[r2SCAN-D4//ωB97X-D3(BJ)] RuF₄ + SiCl₃F abstraction channel of the gas-phase RuF₅ + SiCl₃ reaction (remark: the same calculation in ωB97M-V missed its lab check on transition metals' reaction enthalpies): reaction enthalpy at 298 K = -336.9 kJ/mol
[CCSD(T)//ωB97X-D3(BJ)] vapor-phase conversion of Zn(C₂H₅)₂ to Zn(CH₃CH(CH₃)O)(C₂H₅) by protonolysis with CH₃CH(CH₃)OH (byproduct C₂H₆): reaction enthalpy at 298 K = -77.5 kJ/mol